Simulation summary

BiSb₃S₆ (Cm) / PET-OMAD-S+D3(BJ) (machine-learned potential) (remark: doubtful: it relaxed to a cell whose proportions differ from the given one's by over 8%) / atomic volume 22.0 Å³/atom
WMoV₄O₁₆ (C2) / GGA-PBEsol (remark: doubtful: it relaxed to a cell whose proportions differ from the given one's by over 8%) / atomic volume 12.8 Å³/atom